DFT results

| compound | space group | method | mass per unit volume [g/cm³] | signed distance to the hull of all other phases (positive above) [meV/atom] | E<sub>coh</sub> [eV/atom] |
|---|---|---|---|---|---|
| MgHgSe<sub>2</sub> | #122 | r2SCAN+rVV10 | 5.79 | 36 | 2.82 |